Calculated properties

stannite-type CZTS, bismuth substituting for sulfur, 1 in 16
functional: DFT-PBEsol
ΔE_sub: 2.15 eV

CdZn5SeTe5 (No. 156), antimony substituting for selenium, 1 in 4
functional: PET-OMat-S (machine-learned potential)
ΔE_sub: 1.86 eV

SrCu3 (No. 166), gold substituting for copper (site 1 of 2), 1 in 24
functional: DFT (r2SCAN)
ΔE_sub: -0.80 eV

Ga2AlN3 (No. 6), mercury substituting for aluminum (site 2 of 2), 1 in 8
functional: optB86b-vdW
remark: doubtful: it includes the strain energy of another functional's geometry
ΔE_sub: 6.99 eV

damiaoite (PtIn2), tantalum substituting for platinum, 1 in 8
functional: TPSS
remark: doubtful: it includes the strain energy of another functional's geometry
ΔE_sub: 3.94 eV

InGa4P2Sb3 (No. 8), lead substituting for gallium (next to 1 P and 3 Sb), 1 in 12
functional: MACE-MPA-0 (machine-learned potential)
ΔE_sub: 1.01 eV

YPtSi (No. 62), zirconium substituting for yttrium, 1 in 8
functional: hybrid DFT (HSE06)
ΔE_sub: 0.40 eV

Ba3CaPd (No. 166), lanthanum substituting for calcium, 1 in 7
functional: vdW-DF
remark: doubtful: it includes the strain energy of another functional's geometry
ΔE_sub: 0.73 eV

Cu2ZnGeTe4 (I-42m), Nb substituting for Ge, 1 in 5
functional: DFT-PBEsol
remark: doubtful
ΔE_sub: 0.83 eV

Ge3N4 (I41/amd), Au substituting for Ge (6-fold site), 1 in 12
functional: optPBE-vdW
remark: doubtful: it includes the strain energy of another functional's geometry
ΔE_sub: 4.27 eV

scrutinyite (lead dioxide), gallium substituting for lead, 1 in 8
functional: DFT (r2SCAN)
ΔE_sub: -0.59 eV

SrAl2Te4 (No. 66), silicon substituting for aluminum, 1 in 8
functional: DFT-PBEsol
ΔE_sub: 1.67 eV

Nb3V8Mo (P3m1), Ti substituting for Nb (next to 4 Nb and 12 V), 1 in 9
functional: DFT-PBEsol
ΔE_sub: 0.20 eV

Ca2Pd6As3 (No. 157), scandium substituting for calcium, 1 in 6
functional: DFT (r2SCAN)
ΔE_sub: 0.45 eV

Mg4Ag3In (No. 123), gallium substituting for indium, 1 in 4
functional: r2SCAN+SOC
remark: doubtful: it includes the strain energy of another functional's geometry
ΔE_sub: -0.01 eV

Ba2GaTe4 (No. 11), phosphorus substituting for tellurium (site 2 of 3), 1 in 16
functional: DFT-PBEsol
remark: doubtful: the k-mesh, or the interpolation on it, may be too coarse
ΔE_sub: 1.78 eV